[r2SCAN+SOC] SnSi₄Ge₄C (space group Cm), +0.75% equibiaxial strain in (100): strain energy per atom = 1.319 meV/atom, mean biaxial stress (tension positive) = 1.404 GPa
[r2SCAN] CrRhNi₂ (space group F222), +2.4% equibiaxial strain in (001) (remark: doubtful): net magnetization = 0.00 μB/atom
[HSE06] Pb₂Zn₃Te₅ (space group R3m), pressure: 3 GPa: computed energy gap = 0.78 eV
[r2SCAN] Ti₂CSn (space group Ama2): electronic density of states near the Fermi level (within about 0.2 eV) = 0.773 states/eV per atom